{"formula": "NaInGe2O6 pyroxene (22-1)", "xc": "r²SCAN", "surface energy [J/m2]": 1.07}
{"formula": "ZrCuSn (010)", "sg": "Pnma", "xc": "r²SCAN", "surface energy [J/m2]": 1.54}
{"formula": "Cu2ZnSnTe2Se2", "sg": "C2", "case": "(001) surface", "xc": "r2SCAN+rVV10", "surface energy [J/m2]": 0.54}
{"formula": "WC-type ZrSe (11-20)", "xc": "r²SCAN", "surface energy [J/m2]": 1.54}
{"formula": "PtTe", "sg": "P42/m", "case": "(111) surface", "xc": "r2SCAN+rVV10", "surface energy [J/m2]": 0.97}
{"formula": "BaAg2HgF6", "sg": "Cmmm", "case": "(021) surface", "xc": "r²SCAN", "surface energy [J/m2]": 0.21}
{"formula": "Ba4CaCu2O6(CO3)", "sg": "Amm2", "case": "(102) surface", "xc": "r2SCAN+U+rVV10", "remark": "may be polar", "surface energy [J/m2]": 0.97}
{"formula": "Pd8InSb2", "sg": "C2/m", "case": "(40-1) surface", "xc": "r²SCAN", "surface energy [J/m2]": 1.10}
{"formula": "C40 tantalum disilicide (20-21)", "sg": "P6422", "xc": "r²SCAN", "surface energy [J/m2]": 2.32}
{"formula": "MnIr5", "sg": "C2/m", "case": "(010) surface", "xc": "r²SCAN", "surface energy [J/m2]": 2.76}
{"formula": "chromium aluminum carbide MAX phase (10-11)", "case": "no spin", "xc": "LDA", "surface energy [J/m2]": 2.68}
{"formula": "beta-SrSi2", "sg": "I41/amd", "case": "(110) surface", "xc": "r²SCAN", "surface energy [J/m2]": 0.70}
{"formula": "D019 WCo3", "sg": "P63/mmc", "case": "(10-11) surface", "xc": "r²SCAN", "surface energy [J/m2]": 3.15}
{"formula": "Ca2MnF6 (101)", "sg": "I4/mmm", "xc": "r2SCAN+U", "surface energy [J/m2]": 0.60}
{"formula": "Cs3Mo2Cl9 (10-10)", "sg": "P63/mmc", "xc": "r2SCAN+U+rVV10", "surface energy [J/m2]": 0.18}
{"formula": "Y2Ru2Ga (011)", "sg": "Immm", "xc": "r²SCAN", "surface energy [J/m2]": 1.44}
{"formula": "MgGaAl", "sg": "Pnma", "case": "(210) surface", "xc": "r²SCAN", "surface energy [J/m2]": 0.71}
{"formula": "Sc2CuGa8 (113)", "sg": "P4/mmm", "xc": "r2SCAN+rVV10", "surface energy [J/m2]": 0.99}
{"formula": "Gd4Al4O11 (001)", "sg": "Pm", "xc": "r²SCAN", "surface energy [J/m2]": 1.55}
{"formula": "Ta11PdSi24", "sg": "C2", "case": "(111) surface", "xc": "r²SCAN", "surface energy [J/m2]": 1.86}
{"formula": "AgCuZnSnTe4 (213)", "sg": "I-4", "xc": "r²SCAN", "remark": "may be polar", "surface energy [J/m2]": 0.37}
{"formula": "HfTa5C5 (131)", "sg": "Cm", "xc": "r²SCAN", "surface energy [J/m2]": 2.04}
{"formula": "half-Heusler CuCdSb (100)", "xc": "r²SCAN", "surface energy [J/m2]": 0.64}
{"formula": "Cu3GaSe4 (102)", "sg": "I-42m", "xc": "r²SCAN", "surface energy [J/m2]": 0.47}